{"formula": "LiPtO6Cl", "sg": "P312", "xc": "RPBE", "electron effective mass m* [m_0]": 1.60}
{"formula": "cubic Zn3O4", "sg": "Fd-3m", "case": "under biaxial strain of +1.2% in the (111) plane", "xc": "MACE-MPA-0 (machine-learned potential)", "volume per atom [Å^3/atom]": 11.2}
{"formula": "trigonal Ti2MoCu3", "sg": "P3m1", "xc": "EAM (force field)", "remark": "doubtful: it relaxed to a cell whose proportions differ from the given one's by over 8%", "arithmetic mean of the Voigt and Reuss shear moduli [GPa]": 30.53, "Young's modulus (Voigt–Reuss–Hill average) [GPa]": 83.12, "elastic stiffness c11 [GPa]": 132.5, "elastic stiffness c12 [GPa]": 93.77, "elastic stiffness c13 [GPa]": 63.97, "elastic stiffness c33 [GPa]": 192.2}
{"formula": "hexagonal Pd4InGa", "sg": "P-6m2", "xc": "MACE-MPA-0 (machine-learned potential)", "frequency of the lowest Γ-point optical mode (negative values denote imaginary frequencies) [cm-1]": -26.87}
{"formula": "SnF2", "sg": "P41212", "case": "-0.8% uniaxial strain along [100]", "lab value": "unstrained SnF2 (monoclinic, C2/c): density 4.85 g/cm³", "xc": "DFT (PBE)", "unit cell dimension c [angstrom]": 8.590, "calculated density [g/cm^3]": 4.349, "mean nearest-neighbor separation [angstrom]": 2.120, "smallest first-neighbour distance of tin [angstrom]": 2.120, "maximum distance from Sn to its first-shell neighbors [angstrom]": 2.368, "strain averaged over the two transverse directions [%]": 0.284}
{"formula": "EuZrC4", "sg": "C2/m", "xc": "SevenNet-0 (machine-learned potential)", "remark": "doubtful: it relaxed to a cell whose proportions differ from the given one's by over 8%", "frequency of the lowest Γ-point optical mode (negative values denote imaginary frequencies) [cm-1]": 86.65}
{"formula": "orthorhombic TiTaNb2Co4", "sg": "Amm2", "case": "-0.8% uniaxial strain parallel to [001]", "xc": "DFT (PBE)", "electronic DOS in a window of about ±0.2 eV centered on the Fermi energy [states/eV per atom]": 0.900}
{"formula": "orthorhombic ZrTiSi2", "sg": "Pmn2_1", "xc": "DFT (PBE)", "maximum distance from Ti to its first-shell neighbors [angstrom]": 2.784}